Computed values

SCAN run on HfSi2O6 (C222), at 5 GPa finished: CBM effective mass = 0.55 m_0
mBEEF run on CuZnHgBSe₄ (I4̄) finished: CBM effective mass = 0.10 m_0
r2SCAN meta-GGA run on Pb₇SSe₅Te (R3m) (remark: doubtful) finished: CBM effective mass = 0.16 m_0
PBEsol+D3(BJ) run on Mg2Al2Se5 (P-3m1) finished: CBM effective mass = 0.18 m_0